formula  symmetry  theory  remark  E_f [eV/atom]
tetragonal ordered Ge₀.₅Sn₀.₅Ti₂C₂  I4̄, no. 82  HSE06 hybrid DFT  doubtful: it includes the strain energy of another functional's geometry  0.1